Computed values

Within r2SCAN meta-GGA, Tl$_{2}$B$_{12}$H$_{12}$ (Fm-3) is found to have an elastic constant C$_{11}$ of 22.9 GPa, an elastic constant C$_{12}$ of 11.4 GPa and an elastic constant C$_{44}$ of 4.1 GPa.

Within r2SCAN+rVV10, CsNiScS$_{3}$ (P2$_{1}$/m) is found to have an average Bader volume per Cs atom of 35.1 Å3, an average Bader volume per Ni atom of 11.8 Å3, an average Bader volume per Sc atom of 10.1 Å3 and an average Bader volume per S atom of 29.0 Å3.

ScMnC$_{2}$ (P6$_{3}$/mmc) was studied in r2SCAN meta-GGA, where its largest sphere-integrated spin magnetic moment equals 2.51 μB.

Li$_{3}$Pd$_{2}$Ga$_{3}$ (R3m) was studied in r2SCAN meta-GGA, where its unscreened Drude plasma energy equals 6.88 eV, its lowest principal unscreened plasma frequency equals 6.29 eV, its lowest plasmon energy equals 13.81 eV, its −ε′/ε″ (633 nm) equals 1.8, its α$_{s}$ (opaque sample) equals 25 % and its luminous transmittance T$_{lum}$ for a 10 nm thin film equals 47 %.